Calculated properties

At the PBE level, a neutral F(i) center in indium gallium aluminum antimonide (InGaAlSb3) (P3m1, no. 156) (calculated in a cell of 24 atoms) (remark: doubtful) shows a total spin magnetic moment of the cell of 0.443 μ_B and a maximum local spin moment of 0.098 μ_B.

At the PBE level, the (110) surface plane of intermetallic NiIn4 (Ccce, no. 68) (5.4 Å thick layer) shows a theoretical VBM–CBM gap of 0.00 eV.